First-principles data

PbI2, sheet / HSEsol / electron affinity 3.72 eV
ordered Sb2Se0.5Te2.5, Vac_Te (q = 0) (site 1 of 3) in a sheet, 20 atoms per supercell / PBEsol+D3(BJ) (remark: doubtful) / electron affinity 4.24 eV
2H-CuInO2 (space group #194), (11-20)-oriented surface, 6.6 Å thick layer / DFT (LDA) / electron affinity 4.82 eV
ordered Sn0.5Si0.5O2 (space group #141), (110)-oriented surface, 4.6 Å thick layer / DFT-PBE / electron affinity 6.09 eV
hafnium tin oxide (HfSnO4) (space group #12), (110)-oriented surface, 11.3 Å thick layer / r2SCAN+rVV10 / electron affinity 4.75 eV
Ga2TeSe (space group P-3m1), sheet, 2 layers / vdW-DF-cx / electron affinity 3.87 eV
GeTe (space group #62), (001)-oriented surface, 4.3 Å thick layer / DFT (LDA) / electron affinity 4.01 eV; vs measured: GeTe (R3m): electron affinity = 4.2 eV (2e+20 carriers per cm³, from Al-Al2O3-GeTe junction, tunnelling)
sodium hydride (NaH) (space group #225), (110)-oriented surface, 8.5 Å thick layer / revPBE+D3 / electron affinity 1.59 eV
indium iodide (InI) (space group #63), (010)-oriented surface, 12.4 Å thick layer / DFT-PBEsol / electron affinity 3.25 eV
Al2Ga4Se5S, two-dimensional crystal / DFT-PBEsol (remark: doubtful) / electron affinity 3.77 eV
Pb4S3Se (space group R-3m), (11-20) surface, 10.7 Å film / DFT-PBE / electron affinity 4.21 eV
rutile HfO2 (space group #136), (001)-oriented surface, 9.6 Å thick layer / vdW-DF-C09 / electron affinity 1.88 eV; vs measured: HfO2 (phase not stated): electron affinity = 2.5 eV
lithium niobium bismuth oxide (Li2NbBiO6) (space group #148), (11-20)-oriented surface, 5.2 Å thick layer / DFT-PBEsol / electron affinity 5.57 eV
GeSi3 (space group P3m1), (11-20) surface, 15.6 Å film, hydrogen-capped / PBE0@PBE / electron affinity 2.99 eV
GeSb2SeTe3 (space group R3m), sheet, 1 layer / rev-vdW-DF2 / electron affinity 4.87 eV
ordered Hf0.5Ti0.5O2 (space group #113), (100)-oriented surface, 9.4 Å thick layer / DFT-PBE / electron affinity 4.61 eV